bare RuO2(110), reaction H2 → H* + H* (dissociative adsorption), 1.18 nm² cell / r2SCAN+rVV10 (remark: r2SCAN+rVV10's magnetism here may be an artefact) / H-H distance at the transition state (a bond that the reaction breaks) 0.91 Å / lower bound on the transition state's imaginary frequency 953 cm-1
otherwise H-covered 4H-SiC(0001) with bilayer steps, reaction CH3* + H* → CH2* + H2(g) (elimination from an adsorbed fragment; the group's H leaves with the other site's H) at two neighbouring atoms of a step's edge (C-CH3 and C-H), 2.62 nm² cell / r2SCAN+rVV10 (remark: the saddle may be that of another motion) / H-H distance at the transition state (a bond that the reaction forms) 0.77 Å / C-H distance at the transition state (a bond that the reaction breaks, shorter of two) 2.19 Å / C-H distance at the transition state (a bond that the reaction breaks, longer of two) 2.37 Å / lower bound on the transition state's imaginary frequency 247 cm-1